First-principles data

| crystal | case | functional | remark | stable charge state (EF at VBM of orthorhombic HfO2) [e] | thermodynamically stable charge state at EF = E_CBM of orthorhombic HfO2 [e] |
|---|---|---|---|---|---|
| O vacancy in the interfacial region of orthorhombic HfO2(100) on amorphous SiO2 | 0.7 Å deep on the o-HfO2 side of interface 1, site bound to 2 Hf | HSE06 | one site in one model; shallow levels aren't counted; a lower state of another sort isn't counted | 2 | 0.00 |